At the r²SCAN level, Cu (fcc) sigma-3 (111)[1-10] symmetric tilt grain boundary containing Mo (one solute per 0.66 nm² of boundary area) (remark: not checked against measurements) shows a free surface segregation energy E_seg (bulk Cu substitutional reference, most stable site on either fracture surface, exothermic negative) of 0.01 eV.
At the B2GP-PLYP-D3(BJ)//ωB97X-D3(BJ) level, the electron-attachment-induced fragmentation of vapor-phase TaO2Cl into TaO2⁻ and neutral Cl (remark: not checked against measurements) shows a thermodynamic threshold energy at 0 K of 2.41 eV.
According to RPBE, Ru at the Σ3 (112)[1-10] symmetric tilt grain boundary (coherent twin) in bcc Mo (1.37 solute atoms per nm²) (remark: the same calculation in r2SCAN missed its lab check) has a strongest-binding-site segregation energy, relative to the most stable site in bulk Mo (negative if bound) of -0.41 eV.
According to a collision-limit estimate on r2SCAN-D4//PBE0-D3(BJ), the gas-phase reaction GaEt → Ga + Et (remark: not checked against measurements) has an upper-limit estimate of log10(k_∞ / s⁻¹) at T = 200 °C of -7.3, an upper-limit estimate of log10(k_∞ / s⁻¹) at T = 300 °C of -3.1 and an upper-limit estimate of log10(k_∞ / s⁻¹) at T = 400 °C of -0.2.
At the PBE0-D3(BJ)/SMD//B3LYP-D4 level, F⁻-induced Si–O scission of Si(NHSiH3)(OSiH3)(OH)-OSiH3 (SiON cluster model) in water (associative pathway, 3 additional explicit waters, etchant concentration 1 mol/L) (remark: this method missed its lab check; the change with temperature is unreliable) shows a common logarithm of the transition-state theory (TST) rate per bond per second in 1 molar etchant at 80 °C of 0.6.
At the a mean-field microkinetic model on optB88-vdW//rev-vdW-DF2 (worse than guessing on published processes) level, thermal ALD of Ru on Ru(0001) from Ru(dmpd)2, then HCHO (doses: 10 Pa for 2 s then 100 Pa for 10 s, with 5 s purges, dmpd: 2,4-dimethylpentadienyl) (remark: this model missed its lab check; the model has no sink for the precursor's carbon, so any that stays limits growth; no growth of Ru, with solid C favoured; that may be false, as this functional puts deposition too far uphill) shows a net growth per cycle of ruthenium at a deposition temperature of 100 °C of 0.00 atoms/nm², a net growth per cycle of ruthenium at a deposition temperature of 200 °C of 0.035 atoms/nm², a net growth per cycle of ruthenium at a deposition temperature of 300 °C of 0.083 atoms/nm² and a net growth per cycle of ruthenium at a deposition temperature of 400 °C of 0.00 atoms/nm².
According to ωB97M-V//ωB97X-D3(BJ), the gas-phase dissociation SiMeBr2⁻ → SiBr2⁻ + CH3 (remark: not checked against measurements) has an energy of dissociation at 0 K of 3.09 eV.
According to r2SCAN + T-matrix and Boltzmann transport, a substitutional Fe impurity at the Ga site (FeGa) in α-gallium(III) oxide in R-3c, No. 167 (neutral defect with 5 unpaired electrons, concentration 1 × 10²⁰ cm⁻³, directionally averaged) (remark: this method missed its lab check; leaves out scattering by the defect's spin or reorientation) has a κ_L (300 K, defect mass perturbation only) of 16.3 W m-1 K-1 and a phonon thermal conductivity at 300 K with defect-induced force-constant changes but no mass difference of 16.3 W m-1 K-1.
At the r²SCAN level, interstitial F in amorphous In-Ga-Zn oxide (In:Ga:Zn = 1:1:4) (charge -1, as a fluoride ion, with F bonded to Zn at 2.01 Å, In at 2.40 Å, Zn at 2.49 Å, In at 2.57 Å) (remark: a learned potential made the glass) shows a largest harmonic vibrational wavenumber with only the defect atoms free to move of 358 cm⁻¹ and a net Bader charge of that fluorine atom of -0.83 e.
At the r2SCAN ΔSCF on r2SCAN+rVV10 geometries level, a C atom (in CO; bonded to O, and to Co of the surface) of reacted Mo(CO)6 (split into C5MoO5 (on Co and Si) and CO (on Co)) on clean CoSi2(111) with the surface stacking sequence Si/Co/Si (adsorbed at an areal density of 0.91/nm²) (remark: its lab check passed, but had no case like this; other products may be lower) shows a C 1s BE (vs. E_F, one-point calibration to experiment) of 285.98 eV.
At the PBE0-D3(BJ)//ωB97X-D3(BJ) level, the gas-phase dissociative electron attachment e⁻ + InHCl2 → InHCl + Cl⁻ (remark: not checked against measurements) shows a thermodynamic threshold energy at 0 K of 0.34 eV.
According to PBEsol ΔSCF on r2SCAN+rVV10 geometries, an N atom (in C12H33N4Zr; bonded to H, 2 C and Zr; donating an H bond to O) of reacted Zr(NEtMe)4 (turned into C12H33N4Zr (with H from the slab, on O)) on α-quartz SiO2(0001) with 9.7 geminal silanols per nm² (coverage 0.70 per nm²) (remark: not checked against measurements; other products may be lower) has a N 1s core-level shift with respect to N bound to 2 C and Zr in gaseous Zr(NEtMe)4 of 2.48 eV.